Simulation summary

According to PBE+D4, a neutral In-on-Ga antisite (next to 4 P) in In2Ga4P3Sb3 in Pmm2 (24-atom cell) has an electronic DOS in a window of about ±0.4 eV centered on the Fermi energy of 0.041 states/eV per atom.

According to r²SCAN, Sr4AlGa3Ge4 in P-6m2 has an electronic DOS in a window of about ±0.4 eV centered on the Fermi energy of 0.370 states/eV per atom.

At the rev-vdW-DF2 level, Hf substituting for Ti in β-Ti3Au in Pm-3n (8.33% Hf) shows an electronic DOS in a window of about ±0.4 eV centered on the Fermi energy of 1.095 states/eV per atom.

According to GGA-PBEsol, costibite CoSbS in Pmn2₁ has an electronic DOS in a window of about ±0.4 eV centered on the Fermi energy of 0.260 states/eV per atom.

According to r²SCAN, substitutional F on the O site in Y₂CO in R-3m (1 in 7) (remark: doubtful: the average over energy may be far from the value at the Fermi level itself, and can even change the other way) has an electronic DOS in a window of about ±0.4 eV centered on the Fermi energy of 0.096 states/eV per atom.

According to r²SCAN, a neutral missing N atom (site 3 of 4) in Nb₄WCN₄ in P3m1 (40-atom cell) has an electronic DOS in a window of about ±0.4 eV centered on the Fermi energy of 0.306 states/eV per atom.

According to AM05, HfScW₂Mo₂ in Imm2 has an electronic DOS in a window of about ±0.4 eV centered on the Fermi energy of 0.785 states/eV per atom.

According to r2SCAN+rVV10+SOC, F substituting for N (next to 6 Ti) in HfTi2N3 in P-3m1 (1 in 12) has an electronic DOS in a window of about ±0.4 eV centered on the Fermi energy of 0.402 states/eV per atom.

At the r²SCAN level, substitutional Mg on the In site in AuInGe₂N₄ in I-4 (1 in 4) (remark: doubtful) shows an electronic DOS in a window of about ±0.4 eV centered on the Fermi energy of 0.140 states/eV per atom.

According to revPBE, Si2CGe in P3m1 has an electronic DOS in a window of about ±0.4 eV centered on the Fermi energy of 0.174 states/eV per atom.

At the r²SCAN level, substitutional Hf on the Zr site in Ni3Sn-type ZrNi₃ (25% Hf) shows an electronic DOS in a window of about ±0.4 eV centered on the Fermi energy of 0.330 states/eV per atom.

According to GGA-PBE, TiTaC₂ in R-3m has an electronic DOS in a window of about ±0.4 eV centered on the Fermi energy of 0.290 states/eV per atom.

According to DFT-LDA, B substituting for C in Zr2CS MAX phase in P63/mmc (1 in 8) has an electronic DOS in a window of about ±0.4 eV centered on the Fermi energy of 0.214 states/eV per atom.

According to DFT-LDA, substitutional N on the C site in Hf₂CSn MAX phase (1 in 8) (remark: doubtful) has an electronic DOS in a window of about ±0.4 eV centered on the Fermi energy of 0.315 states/eV per atom.

At the r²SCAN level, a neutral missing Si atom (next to 3 Co and 6 Ti) in TiCoSi in P31m (27-atom cell) shows an electronic DOS in a window of about ±0.4 eV centered on the Fermi energy of 0.596 states/eV per atom.

At the SCAN level, substitutional Si on the Sb site in Au₅Sb in R32 (1 in 4) (remark: doubtful) shows an electronic DOS in a window of about ±0.4 eV centered on the Fermi energy of 0.276 states/eV per atom.

At the PBEsol+SOC level, substitutional C on the N site in InGaNAs in R3m (25% C) shows an electronic DOS in a window of about ±0.4 eV centered on the Fermi energy of 0.242 states/eV per atom.

At the GGA-PBE level, a neutral W vacancy in WMoN2 in P-6m2 (36-atom cell) shows an electronic DOS in a window of about ±0.4 eV centered on the Fermi energy of 0.469 states/eV per atom.

At the GGA-PBEsol level, PdPt3Ge2Si2 in Pm shows an electronic DOS in a window of about ±0.4 eV centered on the Fermi energy of 0.261 states/eV per atom and an alloy formation enthalpy from the Pmn21 parent compounds Pd₂GeSi and Pt₂GeSi of -11.55 meV/atom.

According to GGA-PBEsol, a neutral Si antisite on the Ge site (next to 2 Pb and 2 Si) in PbSi₃Ge₄ in P-4m2 (32-atom cell) has an electronic DOS in a window of about ±0.4 eV centered on the Fermi energy of 0.115 states/eV per atom.

According to DFT-LDA, substitutional Ga on the Pt site (site 5 of 5) in Pt₁₀In₂AsP in Pmmm (5% Ga) has an electronic DOS in a window of about ±0.4 eV centered on the Fermi energy of 0.304 states/eV per atom.

According to TPSS, substitutional Ga on the Si site (next to 3 Si and 1 Sn) in SiSn in R3m (25% Ga) has an electronic DOS in a window of about ±0.4 eV centered on the Fermi energy of 0.241 states/eV per atom.

According to GGA-PBEsol, TaW in Pm-3m has an electronic DOS in a window of about ±0.4 eV centered on the Fermi energy of 0.677 states/eV per atom, a Drude ħω_p (rms average over x, y and z) of 8.219 eV, a mean ρ_0 × λ over crystal directions of 6.104 10⁻¹⁶ Ω m² and a mixing enthalpy (reference states: W and Ta, both in space group Im-3m) of -99.53 meV/atom.

According to GGA-PBEsol, substitutional P on the C site in Hf₃CN₂ in P-3m1 (1 in 4) has an electronic DOS in a window of about ±0.4 eV centered on the Fermi energy of 0.284 states/eV per atom.

At the r²SCAN level, TaRuCo2 in P4/mmm shows an electronic DOS in a window of about ±0.4 eV centered on the Fermi energy of 1.017 states/eV per atom.

At the rev-vdW-DF2 level, Nb₂SSe₃ in P3m1 (remark: doubtful) shows an electronic DOS in a window of about ±0.4 eV centered on the Fermi energy of 0.709 states/eV per atom.

At the GGA-PBEsol level, LuBa2Cu3O6 in P4/mmm (remark: doubtful) shows an electronic DOS in a window of about ±0.4 eV centered on the Fermi energy of 0.354 states/eV per atom.

According to r²SCAN, substitutional Zn on the Si site in Ba₃Al₃SiGe₂ in R32 (1 in 4) has an electronic DOS in a window of about ±0.4 eV centered on the Fermi energy of 0.464 states/eV per atom.

At the r²SCAN level, C14 ZrAl₂ in P6₃/mmc shows an electronic DOS in a window of about ±0.4 eV centered on the Fermi energy of 0.343 states/eV per atom.

At the r²SCAN level, PtNiCuAl₃ in R3m shows an electronic DOS in a window of about ±0.4 eV centered on the Fermi energy of 0.478 states/eV per atom.

At the WC level, substitutional Al on the Si site in MoCoSi in F-43m (12.5% Al) (remark: doubtful: the average over energy may be far from the value at the Fermi level itself, and can even change the other way) shows an electronic DOS in a window of about ±0.4 eV centered on the Fermi energy of 0.987 states/eV per atom and a spin polarization near E_F of 25.32 %.

According to GGA-PBEsol, PdPtSi in P-62m (remark: doubtful) has an electronic DOS in a window of about ±0.4 eV centered on the Fermi energy of 0.189 states/eV per atom.